Computed values

crystal  theory  remark  share of linked metal-oxygen polyhedra that share a corner [%]  share of linked metal-oxygen polyhedra that share an edge [%]  share of linked metal-oxygen polyhedra that share a face [%]
amorphous Ga-Sn oxide (Ga:Sn = 1:1)  r²SCAN  a learned potential made the glass; not checked against measurements  77  23  0